| formula | space group | system | theory | remark | result |
|---|---|---|---|---|---|
| Hf2ON2 | #1 | self-trapped electron | r2SCAN | no self-trapped carrier was found | stabilisation energy of the self-trapped state 0.00 eV |
| pyrochlore La2Hf2O7 | - | self-trapped hole | r2SCAN | - | stabilisation energy of the self-trapped state 0.57 eV; trap level above the valence band edge 1.75 eV; strain energy of the distorted lattice 1.18 eV; migration barrier 0.06 eV |
| wurtzite InSb | - | self-trapped electron | r2SCAN+rVV10 | no self-trapped carrier was found | stabilisation energy of the self-trapped state 0.00 eV |
| cubic perovskite SrSiO3 | - | self-trapped electron | r2SCAN | no self-trapped carrier was found | stabilisation energy of the self-trapped state 0.00 eV |